Simulation summary

According to ωB97M-V//ωB97X-D3(BJ), the H⁻ + GeI₃⁺ ion-pair channel of gas-phase GeHI₃ under electron impact (remark: not checked against measurements) has a minimum energy thermochemically required for the reaction at 0 K of 9.84 eV.
At the CCSD(T)//ωB97X-D3(BJ) level, the gas-phase ion-pair formation e⁻ + InMe(SH) → In(SH)⁺ + CH3⁻ + e⁻ (remark: not checked against measurements) shows a minimum energy thermochemically required for the reaction at 0 K of 9.28 eV.
According to ωB97M-V//ωB97X-D3(BJ), dissociative electron ionisation of an isolated WCl(NH₂) molecule into WCl⁺, neutral NH₂ and 2 outgoing electrons (remark: not checked against measurements; a ground state's spin is unsure) has a minimum energy thermochemically required for the reaction at 0 K of 12.10 eV.
At the r2SCAN-D4//ωB97X-D3(BJ) level, the gas-phase ion-pair formation e⁻ + Co(SiCl3) → Co⁺ + SiCl3⁻ + e⁻ (remark: not checked against measurements) shows a minimum energy thermochemically required for the reaction at 0 K of 7.86 eV.
According to r2SCAN-D4//ωB97X-D3(BJ), the CH₂Br⁺ + H + 2e⁻ channel in electron ionization of gaseous CH₃Br has a minimum energy thermochemically required for the reaction at 0 K of 12.83 eV.
At the PBE0-D3(BJ)//ωB97X-D3(BJ) level, the reaction Hf(NH₂)₄(g) + e⁻ → Hf(NH₂)₃⁻(g) + NH₂(g) (remark: not checked against measurements) shows a minimum energy thermochemically required for the reaction at 0 K of 4.26 eV.
According to PBE0-D3(BJ)//ωB97X-D3(BJ), dissociative electron ionisation of isolated C₅F₁₀O (products: (CF₃)₂CFCO, CF₃⁺, 2 e⁻) (parent molecule: perfluoro(3-methyl-2-butanone)) has a minimum energy thermochemically required for the reaction at 0 K of 12.35 eV.
According to B2GP-PLYP-D3(BJ)//ωB97X-D3(BJ), the gas-phase dissociative ionization e⁻ + MoCl(NH2) → Mo(NH2)⁺ + Cl + 2 e⁻ (remark: not checked against measurements) has a minimum energy thermochemically required for the reaction at 0 K of 11.22 eV.
According to ωB97M-V//ωB97X-D3(BJ), the loss of Br⁻ from AsClBr on gas-phase electron attachment to leave neutral AsCl (remark: not checked against measurements) has a minimum energy thermochemically required for the reaction at 0 K of -0.69 eV.
According to ωB97M-V//ωB97X-D3(BJ), dissociative electron ionisation of isolated NbO(OH) (products: NbO, OH⁺, 2 e⁻) (remark: not checked against measurements) has a minimum energy thermochemically required for the reaction at 0 K of 17.68 eV.
At the ωB97M-V//ωB97X-D3(BJ) level, the AlH(OSiH₃)⁺ + H + 2e⁻ channel in electron ionization of gaseous AlH₂(OSiH₃) (remark: not checked against measurements) shows a minimum energy thermochemically required for the reaction at 0 K of 10.51 eV.
At the CCSD(T)//ωB97X-D3(BJ) level, the loss of I⁻ from BaI₂ on gas-phase electron attachment to leave neutral BaI (remark: not checked against measurements) shows a minimum energy thermochemically required for the reaction at 0 K of 0.78 eV.
According to CCSD(T)//ωB97X-D3(BJ), the loss of Br⁻ from CBrI₃ on gas-phase electron attachment to leave neutral CI₃ (remark: not checked against measurements) has a minimum energy thermochemically required for the reaction at 0 K of -1.12 eV.
According to PBE0-D3(BJ)//ωB97X-D3(BJ), the loss of I⁻ from CBr₂I₂ on gas-phase electron attachment to leave neutral CBr₂I (remark: not checked against measurements) has a minimum energy thermochemically required for the reaction at 0 K of -1.43 eV.
At the CCSD(T)//ωB97X-D3(BJ) level, dissociative electron ionisation of an isolated IrI(CO)₃ molecule into IrI(CO)₂⁺, neutral CO and 2 outgoing electrons (remark: not checked against measurements) shows a minimum energy thermochemically required for the reaction at 0 K of 10.52 eV.
At the CCSD(T)//ωB97X-D3(BJ) level, the Cl⁻ + Si(OH)₂⁺ ion-pair channel of gas-phase SiCl(OH)₂ under electron impact (remark: not checked against measurements) shows a minimum energy thermochemically required for the reaction at 0 K of 8.27 eV.